La replacing Al in the TaN(001) / a-Al2O3 / TaN(001) stack with 4.8 O atoms per nm² in excess, 2.6 Å from the outermost electrode plane at interface 1, site bonded to 4 O, 8.0×10¹³ cm⁻² by PBEsol (remark: one site in one model; includes a wider rearrangement of the stack; only its sign was checked against measurements) → shift of the metal/oxide barrier for electrons (positive toward higher effective work function) 0.32 eV
hydroxylated (-111) surface of monoclinic HfO2 with 2.3 terminal OH/nm² and 2.3 bridging OH/nm², gain peak (mostly the symmetric C-H stretch of CH3 bonded to N; the higher in wavenumber of 2 such) in the infrared difference spectrum (after less before, reacting groups only, field normal to the surface, 20 cm-1 line width) of the step O-H* + SiMe2(NMe2)2 → O-SiMe2(NMe2)* + HNMe2, A_cell = 1.3 nm² by r²SCAN+rVV10 (remark: such values missed their lab check in r2SCAN+rVV10; the product may have lower forms) → vibrational frequency in the harmonic approximation 2996 1/cm
the reaction CH3N(CH2)CH2CH(CH3)O* → CH3N(CH)CH2CH(CH3)O* + H* on Ni(111) by harmonic transition-state theory on RPBE//rev-vdW-DF2 → log10 k_fwd (s⁻¹) at 200 °C 6.9, log10 k_fwd (s⁻¹) at 300 °C 8.0, log10 k_fwd (s⁻¹) at 400 °C 8.8, log₁₀(k_−1/s⁻¹), reverse step, per site with θ = 1 for each reacting adsorbate, T = 300 °C 4.6
gaseous ZnMe(OiPr), name: isopropoxo(methyl)zinc by ωB97M-V//ωB97X-D3(BJ) → O 2p weight in the hole orbital created by vertical ionization 75 %, C 2p weight in the hole orbital created by vertical ionization 16 %, RMS radius of the orbital vacated by vertical ionization 1.4 angstrom
amorphous SiOC (9 at.% C, no H, modeled as Si42C10O64), one N2 molecule, most favorable site in one cell, center to nearest glass atom 3.24 Å before insertion, shortest contact after insertion 3.20 Å for N–O by rev-vdW-DF2 on r²SCAN+rVV10 geometries (remark: not checked against measurements; the glass is a bond-switching model; for the intact gas, which may also react with the glass) → ΔE_sol (free gas → dissolved state, negative if exothermic) -0.29 eV
bare ruthenium(0001), reaction Hf(NEtMe)4 → Hf(NEtMe)3* + NEtMe* (Hf(NEtMe)4 = tetrakis(ethylmethylamido)hafnium) at a full inhibitor layer of acetic acid (bound by AcOH → C2H3O2* + ½ H2; 7.6 per nm²), less one molecule per cell,, 10 Pa gas pressure, 1.57 nm² cell by transition-state theory on r²SCAN+rVV10 (remark: not checked against measurements; from a constrained structure, not a true saddle; the final products' energy is unknown; with estimated vibrations) → base-10 logarithm of the per-site net rate in s⁻¹ at 150 °C, assuming no competing reactions -39.9, base-10 logarithm of the per-site net rate in s⁻¹ at 250 °C, assuming no competing reactions -33.6, base-10 logarithm of the per-site net rate in s⁻¹ at 350 °C, assuming no competing reactions -29.3
gaseous GeF4(NHMe2), name: (dimethylamine)tetrafluorogermanium by binary-encounter-Bethe (BEB) theory on Hartree-Fock orbitals with an ωB97M-V threshold (remark: not checked against measurements) → total cross section for ionization by electron impact at 100 eV 12.9 Å², total cross section for ionization by electron impact at 200 eV 11.4 Å², total cross section for ionization by electron impact at 500 eV 7.29 Å², total cross section for ionization by electron impact at 1000 eV 4.57 Å²
gaseous PMe2(SMe), name: (methanethiolato)dimethylphosphine by binary-encounter-Bethe (BEB) theory on Hartree-Fock orbitals with an ωB97M-V threshold (remark: not checked against measurements) → total cross section for ionization by electron impact at 10 eV 0.483 Å², total cross section for ionization by electron impact at 12 eV 1.37 Å², total cross section for ionization by electron impact at 15 eV 3.08 Å², total cross section for ionization by electron impact at 20 eV 6.74 Å², total cross section for ionization by electron impact at 30 eV 11.8 Å², total cross section for ionization by electron impact at 50 eV 15.7 Å²
amorphous form of InGaZnO4, H atom (neighbours Zn at 1.65 Å (which has 4 O), Zn at 2.11 Å (3 O), In at 2.25 Å (3 O); nearest O at 2.65 and 2.71 Å) at an O vacancy holding one H (charge 0; as H on metal; the missing O was bonded to 1 In and 3 Zn; nearest metals In at 1.6 Å, Zn at 2.2 Å, Zn at 2.3 Å, Zn at 3.0 Å and In at 3.2 Å) by r2SCAN (remark: not checked against measurements; a learned potential made the glass; it may ionize in a larger cell; this form is never the stable one in HSE06) → isotropic ¹H HFCC 165 MHz, principal ¹H hyperfine coupling constant of least magnitude 157 MHz, A_mid(¹H) (hyperfine principal value of intermediate magnitude) 158 MHz, largest-magnitude principal value of the ¹H hyperfine tensor 179 MHz
RhAl [Pm-3m], hydrogen trapped by the rhodium vacancy, H coordination: 1 Rh + 4 Al by r2SCAN (remark: not checked against measurements) → interstitial H–vacancy binding energy without zero-point correction (positive = attractive) 0.87 eV, binding energy Eb between the vacancy and the H interstitial (zero-point vibrations included, positive if binding is favourable) 0.85 eV
otherwise H-covered Ge(001)-2×1, reaction Cl* + H* → HCl(g) (recombinative desorption) at the two atoms of one dimer (Ge-Cl and Ge-H), 2.56 nm² cell by HSE06-D3(BJ)//r²SCAN+rVV10 (remark: r2SCAN+rVV10 missed its lab check on barriers; a lower path may exist; no saddle was found) → activation energy 2.08 eV
Ge on Mo's site in free-standing monolayer 2H-MoTe2 by HSE06 → upper end of the range of stable charges 1 e, q_min (stable charge states) -1 e
Si(111), with one H on each top Si atom, then modified (H replaced by Cl: 5.2 per nm²), recoil ejection of Cl from the surface, kick along the outward normal to the Cl atom, which has 1 Cl-Si bond to the surface and is outermost, 1.15 nm² cell at 0 K, one trajectory after a recoil of 4.949 eV by r²SCAN molecular dynamics → m(Cl) within the atomic spheres at t = 10.27 fs 0.00 μB, m(Cl) within the atomic spheres at t = 22.85 fs 0.00 μB, m(Cl) within the atomic spheres at t = 38.25 fs 0.00 μB, m(Cl) within the atomic spheres at t = 58.05 fs 0.39 μB, m(Cl) within the atomic spheres at t = 84.45 fs 0.46 μB
decomposition of surface-bound MoO2Br2 to surface-bound MoO2Br and bromine adatom on Mo(321) by r²SCAN+rVV10//rev-vdW-DF2 (remark: this method puts whole depositions too far uphill) → reaction energy for separately adsorbed reactants and products -0.59 eV
amorphous SiO2 with 4.1 OH/nm², diethylzinc adsorbed on a full inhibitor layer of (dimethylamino)trimethylsilane (bound by SiMe3(NMe2) + H* → SiC3H9* + C2H7N; 2.8 per nm²), less one molecule per cell,, 10 Pa gas pressure, 1.45 nm² cell by transition-state theory on r²SCAN+rVV10 (remark: not checked against measurements; one patch of a glass that a learned potential made; the slab has a lower form; with estimated vibrations) → log10 of the equilibrium site occupancy (fraction of sites) by the intact molecule at 250 °C, neglecting reactions -6.2
zinc-blende Si0.5Ge0.5, silicon monovacancy, an ordered alloy, charge +1, spin 1/2, about C3v symmetry, nucleus: Si with 4 Ge at 2.40 to 2.41 Å, 2.41 Å from the atom with the most spin, mean of 3 alike by r²SCAN on HSE06 geometries (remark: sensitive to the k-mesh) → Voronoi spin population of the atom 0.040 electrons
one P-for-Al substitution 2.3 Å deep in θ-CuAl2(001) with Al termination by BEEF-vdW on rescaled rev-vdW-DF2 geometries (remark: the same calculation in rev-vdW-DF2 missed its lab check on pure metals) → substitution energy of P for Al (P referenced to gas-phase PH3 minus 3/2 H2, Al to solid Al) 0.52 eV, impurity segregation energy, E(this site) − E(same site type 4.7 Å deep) 0.01 eV
amorphous MoO3 with an OH density of 4.1 nm⁻², as a model of native Mo oxide, tricarbonyl(1,3-cyclohexadiene)ruthenium adsorbed, slab cell with a surface area of 1.46 nm² by transition-state theory on optB88-vdW//r²SCAN+rVV10 (remark: not checked against measurements; an electron probably moves on adsorption; one patch of a glass that a learned potential made) → Ea(molecular desorption, 250 °C) in the Arrhenius rate law 1.11 eV, 150 °C rate constant for desorption as the intact molecule, as log10(k/s⁻¹) 4.9, 250 °C rate constant for desorption as the intact molecule, as log10(k/s⁻¹) 7.4, 350 °C rate constant for desorption as the intact molecule, as log10(k/s⁻¹) 9.1, 450 °C rate constant for desorption as the intact molecule, as log10(k/s⁻¹) 10.4
dissociation of adsorbed SiHBr3 into SiHBr2* and Br* on Si-terminated NbSi2(10-12) by optB88-vdW//rev-vdW-DF2 (remark: not checked against measurements) → reaction energy for separately adsorbed reactants and products -1.15 eV
bulk ZnCl2 [Pna21], etch reaction ZnCl2(s) + N2H4(g) → ZnCl2(N2H4)(g) by rev-vdW-DF2//r²SCAN+rVV10 (remark: only r2SCAN+rVV10 has a lab check's verdict) → ΔE_overall per atom removed 0.39 eV
gas-phase ion-pair formation e⁻ + RhCp(C2H4)(CO) → RhCp(C2H4)⁻ + CO⁺ + e⁻ by ωB97M-V//ωB97X-D3(BJ) (remark: not checked against measurements) → minimum energy thermochemically required for the reaction at 0 K 15.09 eV
amorphous Al2O3 with 7.2 F per nm², surface Al atom (bonded to 2 F and 3 O; 1.6 Å below the adsorbate-free surface's top heavy atom; one of 2 alike) beside reacted BCl3 (split into BCl2 (on O) and Cl (on Al)), coverage 0.90 per nm² by HSE06 ΔSCF on r²SCAN+rVV10 geometries (remark: its lab check passed, but had no case like this; one small patch, and a learned potential made the glass; the surface is metastable, as it has a lower form; its calibration, in a metal, may not carry over; other products may be lower) → Al 2p3/2 XPS binding energy referred to the vacuum level of the surface before adsorption and calibrated to a single measured peak 81.98 eV
amorphous 3:1:2 indium-gallium-zinc oxide, O atom (bonded to 2 In and 1 Ga; to 3 In and 1 Ga without the defect; 3.12 Å from the defect) at an O vacancy (charge 0; the missing O was bonded to 2 In, 1 Ga and 1 Zn; nearest metals In at 1.5 Å, In at 1.7 Å, Ga at 2.3 Å, Zn at 2.9 Å and Ga at 3.4 Å) by r2SCAN (remark: not checked against measurements; a learned potential made the glass; includes a lasting rearrangement of the glass; with the core hole its sign may differ) → O 1s binding energy shift in the initial-state approximation, relative to the O mean in the pristine film 0.00 eV, initial-state ΔBE(O 1s) vs. the same atom without the defect -0.24 eV
(110)-oriented rutile SnO2 with a bare surface, reaction Sn* + 4 Hacac(g) → Sn vacancy holding 4 H + Sn(acac)4(g) at a top Sn atom (originally bonded to 5 O), A = 1.29 nm² per surface cell by rev-vdW-DF2//r²SCAN+rVV10 (remark: r2SCAN+rVV10 missed its lab check on which materials etch; sensitive to the slab's thickness) → ΔE_overall per atom removed -0.84 eV